Simulation summary

| compound | space group | case | functional | result |
|---|---|---|---|---|
| InNi₂Y(11-20) surface | R-3m, No. 166 | film 4.4 angstroms in thickness | PBEsol+DMFT | max. long-lived d moment (PM state) 0.069 μB; maximum short-time (τ = 0) d-shell moment 0.979 μB; quasiparticle mass enhancement 1.248 |
| FeCoSi | P-62m | neutral Fe-on-Co antisite, 27-atom cell | HSE06 hybrid DFT | density of states N(E) averaged over approximately EF ± 0.4 eV 0.205 states/eV per atom; degree of spin polarisation around EF 8.84 %; M_tot per cell 32.12 μB; highest spin moment of any atom 2.850 μB |
| Li2Bi2SeS | Pm | - | r2SCAN meta-GGA | V/N 26.1 Å3/atom |
| As₃Ga₅NP(010) surface | Cm, No. 8 | film 5.7 angstroms in thickness | HSE06 hybrid DFT | calculated bandgap 1.34 eV |